compound & symmetry & functional & result \\
\hline
As1 Cu3 S4 & P$\bar{4}$3m, #215 & DFT-r2SCAN & mean Bader basin volume (Cu) 13.3 Å³; mean Bader basin volume (As) 16.4 Å³; mean Bader basin volume (S) 22.3 Å³ \\
Ba1 In1 N1 Sr2 & P4/mmm, #123 & r²SCAN+rVV10 & mean Bader basin volume (Ba) 29.9 Å³; mean Bader basin volume (Sr) 22.1 Å³; mean Bader basin volume (In) 58.3 Å³; mean Bader basin volume (N) 21.8 Å³ \\
La1 Ni3 Si2 & P6$_{3}$/mmc, #194 & DFT-r2SCAN & mean Bader basin volume (La) 22.0 Å³; mean Bader basin volume (Ni) 13.2 Å³; mean Bader basin volume (Si) 15.4 Å³ \\
Pd1 Rh1 Sr6 & Amm2, #38 & r²SCAN+rVV10 & mean Bader basin volume (Sr) 32.7 Å³; mean Bader basin volume (Rh) 53.0 Å³; mean Bader basin volume (Pd) 51.6 Å³ \\
Eu1 Mn1 O1 Te2 & C2/m, #12 & DFT-r2SCAN & mean Bader basin volume (Eu) 18.5 Å³; mean Bader basin volume (Mn) 11.7 Å³; mean Bader basin volume (O) 13.5 Å³; mean Bader basin volume (Te) 34.3 Å³ \\
Co1 Sc1 Zn2 & Cmcm, #63 & DFT-r2SCAN & mean Bader basin volume (Sc) 11.4 Å³; mean Bader basin volume (Co) 16.1 Å³; mean Bader basin volume (Zn) 16.7 Å³ \\
Ca2 Ga4 Pd3 Pt1 & P$\bar{4}$m2, #115 & DFT-r2SCAN & mean Bader basin volume (Ca) 13.8 Å³; mean Bader basin volume (Pd) 22.9 Å³; mean Bader basin volume (Pt) 24.2 Å³; mean Bader basin volume (Ga) 16.4 Å³ \\
Sc5Ru6Al & Immm & DFT-r2SCAN & mean Bader basin volume (Sc) 9.8 Å³; mean Bader basin volume (Ru) 22.1 Å³; mean Bader basin volume (Al) 7.5 Å³ \\
ScRhZnGa & F-43m & DFT-r2SCAN & mean Bader basin volume (Sc) 10.4 Å³; mean Bader basin volume (Rh) 20.4 Å³; mean Bader basin volume (Zn) 14.0 Å³; mean Bader basin volume (Ga) 15.8 Å³ \\
B12 Br1 H12 K3 & R$\bar{3}$m, #166 & DFT-r2SCAN & mean Bader basin volume (K) 22.2 Å³; mean Bader basin volume (B) 6.7 Å³; mean Bader basin volume (H) 10.7 Å³; mean Bader basin volume (Br) 43.2 Å³ \\
Ta1 Zn8 Zr3 & R3m, #160 & DFT-r2SCAN & mean Bader basin volume (Zr) 16.2 Å³; mean Bader basin volume (Ta) 19.7 Å³; mean Bader basin volume (Zn) 15.5 Å³ \\
AgInSnS4 & Imma & DFT-r2SCAN & mean Bader basin volume (Ag) 22.7 Å³; mean Bader basin volume (In) 15.2 Å³; mean Bader basin volume (Sn) 15.1 Å³; mean Bader basin volume (S) 26.4 Å³ \\
O8 P2 V3 & P2$_{1}$/c, #14 & r²SCAN+U & mean Bader basin volume (V) 10.9 Å³; mean Bader basin volume (P) 2.8 Å³; mean Bader basin volume (O) 14.1 Å³ \\
F6 Ru1 Ti1 & R$\bar{3}$, #148 & r²SCAN+U & mean Bader basin volume (Ti) 6.8 Å³; mean Bader basin volume (Ru) 13.9 Å³; mean Bader basin volume (F) 13.9 Å³ \\
As2 Cs2 In1 Li1 & Ibam, #72 & r²SCAN+rVV10 & mean Bader basin volume (Cs) 38.5 Å³; mean Bader basin volume (Li) 4.2 Å³; mean Bader basin volume (In) 21.5 Å³; mean Bader basin volume (As) 40.6 Å³ \\
La2FeCo3 & Cm & DFT-r2SCAN & mean Bader basin volume (La) 20.1 Å³; mean Bader basin volume (Fe) 14.9 Å³; mean Bader basin volume (Co) 15.9 Å³ \\